{"compound": "Nb2WB6", "space_group": "R-3m", "method": "RPA@r²SCAN", "mixing enthalpy with respect to P6/mmm NbB2 and P6/mmm WB2 [meV atom⁻¹]": -0.742}